Task: estimate the r2SCAN result for the (103) surface of PbTh2O2 (I4/mmm).
Answer: WF 2.89 eV

Q: What does r²SCAN+rVV10 give for the (021) surface of Tm3S4 (Cmmm)?
A: The WF is 3.18 eV.

Task: estimate the r2SCAN result for a (001)-oriented surface of Os3Sc3Ge2B (No. 62).
Answer: WF 3.31 eV

Q: What does r2SCAN give for a (100)-oriented surface of GaAuMg4Si (No. 123)?
A: The WF is 3.64 eV.

Q: What does PBEsol give for the (041) surface of Fe2Al2SiB6 (Cmmm)?
A: The WF is 4.86 eV.

Q: What does r2SCAN give for the (1-10) surface of Nb12SnGe3 (P-1)?
A: The WF is 3.83 eV.

Task: estimate the r²SCAN+rVV10 result for the (10-12) surface of AlB2-type BaGa2 (P6/mmm).
Answer: WF 2.53 eV

Q: What does r2SCAN give for a (10-10)-oriented surface of TiP-type HfAs (No. 194)?
A: The WF is 4.08 eV.

Task: estimate the r2SCAN result for a (0001)-oriented surface of Tl4Pd2Li3 (No. 164).
Answer: WF 3.29 eV

Task: estimate the PBEsol result for a (111)-oriented surface of Be3Mn (No. 221).
Answer: WF 5.26 eV

Task: estimate the r2SCAN result for the (113) surface of LaNiC (P42/mmc) (no spin).
Answer: WF 2.37 eV

Task: estimate the r2SCAN result for the (130) surface of Nb5Ni2B5 (Cmcm) (no spin).
Answer: WF 4.37 eV

Q: What does r2SCAN give for the (110) surface of VMn2Fe (Fm-3m)?
A: The WF is 4.67 eV.

Q: What does r2SCAN give for the (111) surface of CoNi2Pt (P4/mmm)?
A: The WF is 4.94 eV.

Q: What does r2SCAN give for a (10-14)-oriented surface of MoLiN2 (No. 194)?
A: The WF is 5.05 eV.

Task: estimate the r2SCAN result for a (111)-oriented surface of Au4Ag11Li (No. 139).
Answer: WF 4.48 eV

Q: What does r²SCAN+U give for a (11-20)-oriented surface of PtNiO3 (No. 161)?
A: The WF is 6.23 eV.

Task: estimate the r2SCAN result for a (10-12)-oriented surface of AlYGe (No. 194).
Answer: WF 3.57 eV

Task: estimate the r2SCAN result for a (112)-oriented surface of AlTc2Sc4Si (No. 123).
Answer: WF 3.63 eV

Task: estimate the r2SCAN result for a (100)-oriented surface of Nb2B (No. 136).
Answer: WF 4.46 eV

Task: estimate the r2SCAN result for the (110) surface of Fe3Sn (Pm-3m).
Answer: WF 4.25 eV

Task: estimate the r2SCAN result for the (0001) surface of NaPd3Hg5 (P6/mmm).
Answer: WF 3.79 eV

Q: What does r2SCAN give for a (112)-oriented surface of Au3Sc (No. 139)?
A: The WF is 4.42 eV.

Q: What does PBEsol give for the (112) surface of CaAu2Si2 (I4/mmm)?
A: The WF is 4.39 eV.

Task: estimate the r2SCAN result for the (01-12) surface of TaMo2 (P-3m1).
Answer: WF 4.15 eV

Task: estimate the r²SCAN+rVV10 result for a (010)-oriented surface of BiPb3In (No. 8).
Answer: WF 3.95 eV

Q: What does r2SCAN give for a (01-15)-oriented surface of Hf4CN3 (No. 166)?
A: The WF is 3.10 eV.

Q: What does r2SCAN give for a (210)-oriented surface of B2 NiMn (No. 221)?
A: The WF is 4.19 eV.

Task: estimate the r2SCAN result for the (211) surface of W3Mo (Fm-3m).
Answer: WF 4.23 eV

Task: estimate the r2SCAN result for a (101)-oriented surface of Be2Pt (No. 139).
Answer: WF 4.45 eV

Task: estimate the r2SCAN result for a (111)-oriented surface of SnPd2Tm (No. 225).
Answer: WF 4.56 eV

Task: estimate the r²SCAN+D4 result for the (0001) surface of 1T-TiSe2 (P-3m1).
Answer: WF 5.52 eV